reaction Rh(acac)(CO)2* + O* → Rh(CO)2* + CH3C(O)2CHC(CH3)O* on Rh(111) precovered with 7.6 O per nm², 1.57 nm² cell, acac: acetylacetonate; harmonic transition-state theory on r2SCAN+rVV10//rev-vdW-DF2 (remark: the same calculation in rev-vdW-DF2 missed its lab check on clean surfaces' barriers; the layer rearranges into a higher form than its reference, and a lower one may exist; the search may have missed a lower arrangement of the layer; the barrier may be too low, as DFT didn't follow the whole path; DFT didn't follow the whole path; the slab's lower magnetic state isn't used; may be too fast, as any rise to the separated fragments isn't counted); log10 of the forward rate coefficient in s⁻¹ per surface site at 200 °C, for unit coverages of the reactants -10.7; log10 of the forward rate coefficient in s⁻¹ per surface site at 300 °C, for unit coverages of the reactants -6.5; log10 of the forward rate coefficient in s⁻¹ per surface site at 400 °C, for unit coverages of the reactants -3.5
CH2CHC(C)O* dissociation to CHCHC(C)O* + H* at the (321) surface of molybdenum; harmonic transition-state theory on optB88-vdW//rev-vdW-DF2 (remark: the same calculation in rev-vdW-DF2 missed its lab check on barriers); log10 k_fwd (s⁻¹) at 200 °C 9.4; log10 k_fwd (s⁻¹) at 300 °C 10.0; log10 k_fwd (s⁻¹) at 400 °C 10.4; log10 of the reverse rate coefficient in s⁻¹ per surface site at 300 °C, for unit coverages of the reacting species 4.5
the reaction H2* → 2 H* on Al-terminated Al3Ti(110); harmonic transition-state theory on optB88-vdW//rev-vdW-DF2 (remark: the same calculation in rev-vdW-DF2 missed its lab check on barriers; DFT didn't follow the whole path); log10 k_fwd (s⁻¹) at 200 °C 5.2; log10 k_fwd (s⁻¹) at 300 °C 6.0; log10 k_fwd (s⁻¹) at 400 °C 6.6; log10 of the reverse rate coefficient in s⁻¹ per surface site at 300 °C, for unit coverages of the reacting species 7.8; log10 of the reactive uptake coefficient per gas-surface collision at T = 300 °C -5.1
reaction BC* → B* + C* on Al/Ir-terminated IrAl(110); harmonic transition-state theory on optB88-vdW//rev-vdW-DF2 (remark: the same calculation in rev-vdW-DF2 missed its lab check on barriers); log10 k_fwd (s⁻¹) at 200 °C -0.7; log10 k_fwd (s⁻¹) at 300 °C 1.7; log10 k_fwd (s⁻¹) at 400 °C 3.5; log10 of the reverse rate coefficient in s⁻¹ per surface site at 300 °C, for unit coverages of the reacting species 3.7
scission of surface-bound Ru(CO)2 into surface-bound Ru(CO) and CO on Ru(0001) predosed with O to 11.8 atoms/nm², surface cell area 1.02 nm²; harmonic transition-state theory on RPBE//rev-vdW-DF2 (remark: the barrier may be too high, as the path starts above the reactants' lowest state; the saddle has no imaginary mode on a rigid slab; the barrier may be too low, as DFT didn't follow the whole path); log10 k_fwd (s⁻¹) at 200 °C 2.0; log10 k_fwd (s⁻¹) at 300 °C 3.8; log10 k_fwd (s⁻¹) at 400 °C 5.1; log10 of the reverse rate coefficient in s⁻¹ per surface site at 300 °C, for unit coverages of the reacting species 1.9
reaction Cu(acac)2* → Cu(CH3C(O)CHC(CH2)O)(acac)* + H* on Al-terminated θ-CuAl2(001), acac: acetylacetonate; harmonic transition-state theory on RPBE//rev-vdW-DF2 (remark: a bond is so stretched that an adsorbate may be little more than its pieces; it probably has a faster way to split); log10 k_fwd (s⁻¹) at 200 °C 6.6; log10 k_fwd (s⁻¹) at 300 °C 7.7; log10 k_fwd (s⁻¹) at 400 °C 8.6
conversion of MoNF3* and H* to MoNF2* and HF* on the mixed Mo–N termination of β-Mo2N(001); harmonic transition-state theory on rev-vdW-DF2 (remark: this method missed its lab check on barriers); log10 of the forward rate coefficient in s⁻¹ per surface site at 200 °C, for unit coverages of the reactants -10.4; log10 of the forward rate coefficient in s⁻¹ per surface site at 300 °C, for unit coverages of the reactants -6.1; log10 of the forward rate coefficient in s⁻¹ per surface site at 400 °C, for unit coverages of the reactants -3.1; log10 of the reverse rate coefficient in s⁻¹ per surface site at 300 °C, for unit coverages of the reacting species 10.3
surface reaction CH2NHC* → CH2NC* + H* on the Ni-terminated δ-Ni2Si(100) surface (axes b < a < c); harmonic transition-state theory on r2SCAN+rVV10//rev-vdW-DF2 (remark: the same calculation in rev-vdW-DF2 missed its lab check on barriers); log10 k_fwd (s⁻¹) at 200 °C 3.9; log10 k_fwd (s⁻¹) at 300 °C 5.6; log10 k_fwd (s⁻¹) at 400 °C 6.8; log10 of the reverse rate coefficient in s⁻¹ per surface site at 300 °C, for unit coverages of the reacting species 1.2
the reaction Si(CH3)2(OC(CH3)(CHC(CH3)(O)))* → Si(CH3)(OC(CH3)(CHC(CH3)(O)))* + CH3* on Ir(111); harmonic transition-state theory on RPBE//rev-vdW-DF2; log10 k_fwd (s⁻¹) at 200 °C 7.2; log10 k_fwd (s⁻¹) at 300 °C 8.0; log10 k_fwd (s⁻¹) at 400 °C 8.6; log10 of the reverse rate coefficient in s⁻¹ per surface site at 300 °C, for unit coverages of the reacting species 3.9
dissociation of Zn(acac)* into Zn* and acac* on Co(0001), acac: acetylacetonate; harmonic transition-state theory on rev-vdW-DF2 (remark: this method missed its lab check on barriers; the saddle is mainly another motion than the bond's breaking); log10 k_fwd (s⁻¹) at 200 °C 8.5; log10 k_fwd (s⁻¹) at 300 °C 9.0; log10 k_fwd (s⁻¹) at 400 °C 9.4; log10 of the reverse rate coefficient in s⁻¹ per surface site at 300 °C, for unit coverages of the reacting species 8.8
CHOH(ads) → CH(ads) + OH(ads) on γ-TiAl(110) with Al termination; harmonic transition-state theory on RPBE//rev-vdW-DF2; log10 k_fwd (s⁻¹) at 200 °C 12.8; log10 k_fwd (s⁻¹) at 300 °C 12.8; log10 k_fwd (s⁻¹) at 400 °C 12.9; log10 of the reverse rate coefficient in s⁻¹ per surface site at 300 °C, for unit coverages of the reacting species -5.8
the reaction Mo(N(CH3)2)4* + H* → Mo(N(CH3)2)3* + HN(CH3)2* on Si-terminated Mo3Si(110); harmonic transition-state theory on RPBE//rev-vdW-DF2 (remark: an adsorbed state has a lower form, perhaps behind a barrier; the program warned about an electronic state; only an estimate, as no saddle converged); log10 of the forward rate coefficient in s⁻¹ per surface site at 200 °C, for unit coverages of the reactants -1.9; log10 of the forward rate coefficient in s⁻¹ per surface site at 300 °C, for unit coverages of the reactants 0.8; log10 of the forward rate coefficient in s⁻¹ per surface site at 400 °C, for unit coverages of the reactants 2.8